Q: What does HSE06 ΔSCF on r²SCAN geometries give for an O atom (neighbours Ga at 1.81 Å (which has 4 O), Ga at 1.86 Å (4 O), In at 2.08 Å (5 O)) in low-density amorphous InGaZnO$_4$ (4.75 g/cm³) (defect-free, quenched sample 4) (remark: not checked against measurements; a learned potential made the glass)?
A: The ΔBE(O 1s) relative to the O mean in the defect-free film is 0.53 eV.